Relaxed structures from a DFT study of Al(C2H5)2Cl adsorbed on Al-terminated Ni2Al3(10-11)

They can include metastable forms and reference structures, such as a clean host or a free molecule. Learned potentials proposed many of the starting structures, and made any amorphous part.

A slab (Al61C4ClH10Ni30), relaxed in rev-vdW-DF2 with the first 50 atoms held:
106
Lattice="11.7163 0 0 -5.5533 10.3166 0 0 0 27.5" pbc="T T F"
Al 5.361 1.13 6
Al 1.908 3.193 6
Al -1.546 5.256 6
Al 6.716 7.32 6
Al 3.262 9.383 6
Al 2.685 0.572 6.108
Al 8.154 1.882 6.054
Al -0.769 2.635 6.108
Al 4.7 3.946 6.054
Al 7.493 4.698 6.108
Al 1.246 6.009 6.054
Al 4.039 6.762 6.108
Al -2.208 8.072 6.054
Al 0.585 8.825 6.108
Al 6.055 10.136 6.054
Ni 9.837 0.777 7.418
Ni 6.383 2.841 7.418
Ni 2.929 4.904 7.418
Ni -0.524 6.967 7.418
Ni -3.978 9.031 7.418
Ni 7.162 0.221 7.528
Ni 3.708 2.284 7.528
Ni 0.254 4.348 7.528
Ni -3.2 6.411 7.528
Ni 5.063 8.474 7.528
Al 2.598 0.427 8.839
Al -0.856 2.49 8.839
Al 7.407 4.553 8.839
Al 3.953 6.617 8.839
Al 0.499 8.68 8.839
Al 5.391 1.179 8.892
Al 8.184 1.932 8.946
Al 1.937 3.243 8.892
Al 4.73 3.995 8.946
Al -1.517 5.306 8.892
Al 1.276 6.059 8.946
Al 6.746 7.369 8.892
Al -2.178 8.122 8.946
Al 3.292 9.433 8.892
Al 6.085 10.185 8.946
Ni 7.074 0.074 10.257
Ni 3.62 2.138 10.257
Ni 0.166 4.201 10.257
Ni -3.287 6.264 10.257
Ni 4.975 8.328 10.257
Ni 0.945 1.582 10.366
Ni 9.207 3.645 10.366
Ni 5.753 5.708 10.366
Ni 2.299 7.771 10.366
Ni -1.155 9.835 10.366
Al 8.099 1.801 11.638
Al 4.656 3.858 11.638
Al 1.201 5.927 11.647
Al 6.004 10.057 11.647
Al 2.606 0.443 11.71
Al -0.844 2.512 11.71
Al -1.47 5.354 11.73
Al 3.966 6.637 11.709
Al 6.766 7.434 11.73
Al -2.263 7.979 11.678
Al 0.509 8.694 11.709
Al 5.411 1.212 11.771
Al 1.963 3.282 11.777
Al 7.446 4.619 11.769
Al 3.314 9.474 11.777
Ni 0.829 1.405 13.205
Ni 9.087 3.46 13.184
Ni 5.647 5.516 13.183
Ni 2.198 7.585 13.205
Ni -1.26 9.658 13.203
Ni 9.897 0.858 13.278
Ni 6.424 2.909 13.255
Ni 2.972 4.995 13.278
Ni -0.499 7.07 13.282
Ni -3.9 9.101 13.282
Al 7.996 1.609 14.422
Al 4.536 3.678 14.422
Al -1.641 5.28 14.39
Al 1.043 5.729 14.413
Al 4.115 6.841 14.45
Al 6.783 7.248 14.39
Al 5.905 9.823 14.413
Al 2.719 0.656 14.461
Al 5.349 1.111 14.475
Al -0.736 2.739 14.452
Al 1.886 3.186 14.485
Al 0.643 8.895 14.46
Al 3.266 9.36 14.486
Al 7.46 4.645 14.607
Al -2.284 7.943 14.616
Cl -2.264 7.965 16.947
H 8.959 2.786 16.959
H 5.081 5.146 16.955
Al 8.19 5.892 16.956
H 6.145 7.43 17.439
H -1.232 4.779 17.476
C -2.244 4.694 17.911
C 6.532 6.499 17.891
C 9.047 3.223 17.974
C 5.419 5.447 17.966
H 9.766 2.595 18.526
H 8.064 3.095 18.455
H 5.752 4.527 18.472
H 4.526 5.81 18.503
H -2.164 5.111 18.933
H 6.86 6.779 18.91

A slab (Al61C4ClH10Ni30), relaxed in rev-vdW-DF2 with the first 50 atoms held:
106
Lattice="11.7163 0 0 -5.5533 10.3166 0 0 0 27.5" pbc="T T F"
Al 5.361 1.13 6
Al 1.908 3.193 6
Al -1.546 5.256 6
Al 6.716 7.32 6
Al 3.262 9.383 6
Al 2.685 0.572 6.108
Al 8.154 1.882 6.054
Al -0.769 2.635 6.108
Al 4.7 3.946 6.054
Al 7.493 4.698 6.108
Al 1.246 6.009 6.054
Al 4.039 6.762 6.108
Al -2.208 8.072 6.054
Al 0.585 8.825 6.108
Al 6.055 10.136 6.054
Ni 9.837 0.777 7.418
Ni 6.383 2.841 7.418
Ni 2.929 4.904 7.418
Ni -0.524 6.967 7.418
Ni -3.978 9.031 7.418
Ni 7.162 0.221 7.528
Ni 3.708 2.284 7.528
Ni 0.254 4.348 7.528
Ni -3.2 6.411 7.528
Ni 5.063 8.474 7.528
Al 2.598 0.427 8.839
Al -0.856 2.49 8.839
Al 7.407 4.553 8.839
Al 3.953 6.617 8.839
Al 0.499 8.68 8.839
Al 5.391 1.179 8.892
Al 8.184 1.932 8.946
Al 1.937 3.243 8.892
Al 4.73 3.995 8.946
Al -1.517 5.306 8.892
Al 1.276 6.059 8.946
Al 6.746 7.369 8.892
Al -2.178 8.122 8.946
Al 3.292 9.433 8.892
Al 6.085 10.185 8.946
Ni 7.074 0.074 10.257
Ni 3.62 2.138 10.257
Ni 0.166 4.201 10.257
Ni -3.287 6.264 10.257
Ni 4.975 8.328 10.257
Ni 0.945 1.582 10.366
Ni 9.207 3.645 10.366
Ni 5.753 5.708 10.366
Ni 2.299 7.771 10.366
Ni -1.155 9.835 10.366
Al 8.094 1.81 11.646
Al 1.215 5.924 11.642
Al -2.256 7.988 11.643
Al 5.998 10.061 11.642
Al 2.617 0.465 11.726
Al -0.845 2.513 11.714
Al 4.648 3.844 11.681
Al 3.962 6.63 11.707
Al 6.762 7.424 11.745
Al 0.514 8.702 11.705
Al 5.424 1.218 11.752
Al 1.957 3.291 11.761
Al 7.445 4.614 11.781
Al -1.47 5.348 11.752
Al 3.314 9.475 11.778
Ni 0.83 1.392 13.198
Ni 9.104 3.462 13.196
Ni 5.649 5.528 13.177
Ni 2.187 7.592 13.208
Ni -1.273 9.65 13.195
Ni 9.877 0.871 13.286
Ni 6.395 2.932 13.266
Ni 3.011 4.97 13.29
Ni -0.444 7.058 13.254
Ni -3.93 9.113 13.257
Al 5.266 1.175 14.422
Al 7.961 1.634 14.433
Al 1.986 3.127 14.443
Al -1.585 5.264 14.44
Al 1.079 5.682 14.4
Al 4.101 6.855 14.439
Al 6.762 7.249 14.425
Al -2.35 7.802 14.416
Al 5.876 9.822 14.406
Al 2.685 0.581 14.509
Al -0.698 2.738 14.453
Al 0.623 8.937 14.452
Al 3.234 9.381 14.486
Al 7.504 4.641 14.641
Al 4.64 3.846 14.666
H 8.542 2.136 16.781
Cl 4.73 4.203 16.973
Al 7.031 4.927 17.205
H -2.921 7.558 17.278
H 6.231 7.407 17.352
H 6.96 1.705 17.487
C 7.955 2.115 17.728
C 6.872 6.757 17.979
C -3.486 7.435 18.222
C 7.866 3.514 18.336
H 8.465 1.377 18.372
H 8.877 3.869 18.611
H -3.583 8.438 18.669
H 6.328 6.66 18.937
H -2.846 6.84 18.893
H 7.298 3.471 19.284

A slab (Al61C4ClH10Ni30), relaxed in rev-vdW-DF2 with the first 50 atoms held:
106
Lattice="11.7163 0 0 -5.5533 10.3166 0 0 0 27.5" pbc="T T F"
Al 5.361 1.13 6
Al 1.908 3.193 6
Al -1.546 5.256 6
Al 6.716 7.32 6
Al 3.262 9.383 6
Al 2.685 0.572 6.108
Al 8.154 1.882 6.054
Al -0.769 2.635 6.108
Al 4.7 3.946 6.054
Al 7.493 4.698 6.108
Al 1.246 6.009 6.054
Al 4.039 6.762 6.108
Al -2.208 8.072 6.054
Al 0.585 8.825 6.108
Al 6.055 10.136 6.054
Ni 9.837 0.777 7.418
Ni 6.383 2.841 7.418
Ni 2.929 4.904 7.418
Ni -0.524 6.967 7.418
Ni -3.978 9.031 7.418
Ni 7.162 0.221 7.528
Ni 3.708 2.284 7.528
Ni 0.254 4.348 7.528
Ni -3.2 6.411 7.528
Ni 5.063 8.474 7.528
Al 2.598 0.427 8.839
Al -0.856 2.49 8.839
Al 7.407 4.553 8.839
Al 3.953 6.617 8.839
Al 0.499 8.68 8.839
Al 5.391 1.179 8.892
Al 8.184 1.932 8.946
Al 1.937 3.243 8.892
Al 4.73 3.995 8.946
Al -1.517 5.306 8.892
Al 1.276 6.059 8.946
Al 6.746 7.369 8.892
Al -2.178 8.122 8.946
Al 3.292 9.433 8.892
Al 6.085 10.185 8.946
Ni 7.074 0.074 10.257
Ni 3.62 2.138 10.257
Ni 0.166 4.201 10.257
Ni -3.287 6.264 10.257
Ni 4.975 8.328 10.257
Ni 0.945 1.582 10.366
Ni 9.207 3.645 10.366
Ni 5.753 5.708 10.366
Ni 2.299 7.771 10.366
Ni -1.155 9.835 10.366
Al 8.099 1.817 11.632
Al 4.652 3.858 11.619
Al 1.208 5.925 11.633
Al -2.253 7.991 11.639
Al 6.005 10.05 11.643
Al 2.611 0.448 11.708
Al -0.862 2.511 11.709
Al 3.973 6.653 11.738
Al 0.519 8.691 11.708
Al 5.413 1.213 11.772
Al 1.954 3.276 11.763
Al 7.44 4.602 11.761
Al -1.472 5.345 11.754
Al 6.777 7.414 11.762
Al 3.304 9.487 11.759
Ni 0.826 1.407 13.188
Ni 6.428 2.909 13.244
Ni 2.954 4.967 13.227
Ni 5.634 5.505 13.18
Ni -0.473 7.06 13.246
Ni -3.92 9.121 13.235
Ni -1.252 9.651 13.2
Ni 9.897 0.853 13.25
Ni 9.04 3.45 13.283
Ni 2.199 7.544 13.254
Al 7.951 1.487 14.366
Al -0.732 2.74 14.444
Al 4.51 3.649 14.357
Al -1.655 5.292 14.43
Al 1.024 5.674 14.391
Al 6.688 7.333 14.435
Al -2.364 7.833 14.429
Al 0.673 8.92 14.447
Al 3.363 9.28 14.44
Al 5.936 9.901 14.446
Al 2.704 0.613 14.472
Al 5.322 1.114 14.485
Al 1.896 3.158 14.472
Al 4.043 6.662 14.59
Al 7.404 4.682 14.674
H 6.904 3.294 16.401
Al 6.609 6.329 16.771
C 7.19 4.245 16.895
Cl 4.226 6.07 16.914
H 9.32 3.752 16.972
H 6.347 4.314 17.62
H -3.26 8.727 17.55
C 8.511 4.053 17.657
H -2.355 7.296 18.068
H 8.842 4.974 18.157
C -3.198 7.954 18.336
H 8.422 3.271 18.427
C 7.196 7.18 18.46
H 6.386 7.873 18.748
H 7.257 6.435 19.273
H -2.924 8.467 19.272

A slab (Al61C4ClH10Ni30), relaxed in rev-vdW-DF2 with the first 50 atoms held:
106
Lattice="11.7163 0 0 -5.5533 10.3166 0 0 0 27.5" pbc="T T F"
Al 5.361 1.13 6
Al 1.908 3.193 6
Al -1.546 5.256 6
Al 6.716 7.32 6
Al 3.262 9.383 6
Al 2.685 0.572 6.108
Al 8.154 1.882 6.054
Al -0.769 2.635 6.108
Al 4.7 3.946 6.054
Al 7.493 4.698 6.108
Al 1.246 6.009 6.054
Al 4.039 6.762 6.108
Al -2.208 8.072 6.054
Al 0.585 8.825 6.108
Al 6.055 10.136 6.054
Ni 9.837 0.777 7.418
Ni 6.383 2.841 7.418
Ni 2.929 4.904 7.418
Ni -0.524 6.967 7.418
Ni -3.978 9.031 7.418
Ni 7.162 0.221 7.528
Ni 3.708 2.284 7.528
Ni 0.254 4.348 7.528
Ni -3.2 6.411 7.528
Ni 5.063 8.474 7.528
Al 2.598 0.427 8.839
Al -0.856 2.49 8.839
Al 7.407 4.553 8.839
Al 3.953 6.617 8.839
Al 0.499 8.68 8.839
Al 5.391 1.179 8.892
Al 8.184 1.932 8.946
Al 1.937 3.243 8.892
Al 4.73 3.995 8.946
Al -1.517 5.306 8.892
Al 1.276 6.059 8.946
Al 6.746 7.369 8.892
Al -2.178 8.122 8.946
Al 3.292 9.433 8.892
Al 6.085 10.185 8.946
Ni 7.074 0.074 10.257
Ni 3.62 2.138 10.257
Ni 0.166 4.201 10.257
Ni -3.287 6.264 10.257
Ni 4.975 8.328 10.257
Ni 0.945 1.582 10.366
Ni 9.207 3.645 10.366
Ni 5.753 5.708 10.366
Ni 2.299 7.771 10.366
Ni -1.155 9.835 10.366
Al 4.671 3.86 11.644
Al 1.197 5.924 11.645
Al -2.266 7.998 11.64
Al 5.993 10.063 11.645
Al 2.606 0.446 11.709
Al 8.101 1.784 11.682
Al 1.984 3.286 11.749
Al 7.418 4.568 11.713
Al -1.501 5.362 11.744
Al 3.969 6.637 11.704
Al 0.517 8.717 11.724
Al 3.324 9.474 11.746
Al 5.412 1.226 11.763
Al -0.818 2.552 11.783
Al 6.766 7.411 11.782
Ni 0.841 1.399 13.191
Ni 9.106 3.465 13.191
Ni 5.641 5.526 13.209
Ni 2.183 7.586 13.19
Ni -1.271 9.644 13.198
Ni 9.849 0.869 13.256
Ni 6.465 2.905 13.298
Ni 3.008 4.994 13.254
Ni -0.476 7.053 13.252
Ni -3.94 9.124 13.288
Al 2.755 0.68 14.443
Al 5.436 1.062 14.446
Al 1.861 3.205 14.435
Al 4.529 3.618 14.403
Al 7.554 4.79 14.448
Al -1.498 5.195 14.424
Al 1.104 5.747 14.42
Al 4.078 6.872 14.449
Al -2.386 7.759 14.404
Al 3.174 9.422 14.412
Al 5.859 9.891 14.429
Al 6.688 7.317 14.493
Al 0.592 8.839 14.503
Al 8.095 1.77 14.663
Al -0.76 2.587 14.652
Cl 8.195 2.006 16.982
H 5.473 9.978 16.965
H 1.639 0.78 17.197
Al -1.125 2.226 17.22
H -1.108 5.449 17.181
C 11.257 0.415 17.752
H -2.652 4.97 17.91
C 1.047 0.408 18.054
C -1.571 5.06 18.109
H -4.122 9.719 18.297
C -0.953 3.719 18.517
H 10.692 0.057 18.634
H 0.125 3.852 18.73
H 1.29 1.063 18.905
H -1.443 5.845 18.873
H -1.398 3.376 19.469

A slab (Al61C4ClH10Ni30), relaxed in rev-vdW-DF2 with the first 50 atoms held:
106
Lattice="11.7163 0 0 -5.5533 10.3166 0 0 0 27.5" pbc="T T F"
Al 5.361 1.13 6
Al 1.908 3.193 6
Al -1.546 5.256 6
Al 6.716 7.32 6
Al 3.262 9.383 6
Al 2.685 0.572 6.108
Al 8.154 1.882 6.054
Al -0.769 2.635 6.108
Al 4.7 3.946 6.054
Al 7.493 4.698 6.108
Al 1.246 6.009 6.054
Al 4.039 6.762 6.108
Al -2.208 8.072 6.054
Al 0.585 8.825 6.108
Al 6.055 10.136 6.054
Ni 9.837 0.777 7.418
Ni 6.383 2.841 7.418
Ni 2.929 4.904 7.418
Ni -0.524 6.967 7.418
Ni -3.978 9.031 7.418
Ni 7.162 0.221 7.528
Ni 3.708 2.284 7.528
Ni 0.254 4.348 7.528
Ni -3.2 6.411 7.528
Ni 5.063 8.474 7.528
Al 2.598 0.427 8.839
Al -0.856 2.49 8.839
Al 7.407 4.553 8.839
Al 3.953 6.617 8.839
Al 0.499 8.68 8.839
Al 5.391 1.179 8.892
Al 8.184 1.932 8.946
Al 1.937 3.243 8.892
Al 4.73 3.995 8.946
Al -1.517 5.306 8.892
Al 1.276 6.059 8.946
Al 6.746 7.369 8.892
Al -2.178 8.122 8.946
Al 3.292 9.433 8.892
Al 6.085 10.185 8.946
Ni 7.074 0.074 10.257
Ni 3.62 2.138 10.257
Ni 0.166 4.201 10.257
Ni -3.287 6.264 10.257
Ni 4.975 8.328 10.257
Ni 0.945 1.582 10.366
Ni 9.207 3.645 10.366
Ni 5.753 5.708 10.366
Ni 2.299 7.771 10.366
Ni -1.155 9.835 10.366
Al 8.1 1.802 11.639
Al 4.655 3.857 11.64
Al 1.202 5.927 11.646
Al 6.004 10.057 11.647
Al 2.606 0.444 11.709
Al -0.845 2.513 11.713
Al -1.47 5.355 11.729
Al 3.966 6.639 11.711
Al 6.766 7.432 11.732
Al -2.263 7.979 11.676
Al 0.51 8.693 11.708
Al 5.412 1.212 11.771
Al 1.963 3.282 11.776
Al 7.446 4.617 11.767
Al 3.313 9.474 11.778
Ni 0.828 1.404 13.205
Ni 9.085 3.461 13.195
Ni 5.647 5.518 13.174
Ni 2.199 7.584 13.207
Ni -1.259 9.659 13.198
Ni 9.898 0.858 13.28
Ni 6.424 2.908 13.256
Ni 2.972 4.994 13.277
Ni -0.498 7.071 13.281
Ni -3.899 9.101 13.279
Al 7.991 1.6 14.421
Al 4.542 3.689 14.428
Al -1.64 5.284 14.389
Al 1.041 5.726 14.412
Al 6.785 7.246 14.392
Al 5.908 9.822 14.413
Al 2.716 0.651 14.461
Al 5.342 1.115 14.474
Al -0.733 2.74 14.455
Al 1.891 3.183 14.483
Al 4.118 6.835 14.455
Al 0.647 8.902 14.455
Al 3.273 9.355 14.486
Al 7.454 4.65 14.606
Al -2.281 7.948 14.613
Cl -2.249 7.99 16.936
H 8.875 2.836 16.988
Al 8.13 5.958 16.955
H 5.582 6.198 17.319
H -1.294 4.818 17.437
H 6.287 8.655 17.399
C -2.298 4.755 17.895
C 6.459 6.528 17.906
C 8.971 3.293 17.992
C 6.302 8.004 18.29
H 7.988 3.191 18.478
H 9.682 2.667 18.557
H 6.453 5.902 18.82
H 5.366 8.19 18.842
H -2.188 5.188 18.909
H 7.134 8.353 18.922
